Crystal  Symmetry  Theory  C13 [GPa]  C33 [GPa]  C44 [GPa]  Poisson's ratio from the Hill-averaged bulk and shear moduli  Polycrystalline longitudinal sound velocity [km s⁻¹]  Polycrystalline shear wave velocity [km s⁻¹]
Cd2Mg4S3Se3  P3m1  DFT (PBEsol)  37.19  82.32  13.96  0.361  4.526  2.110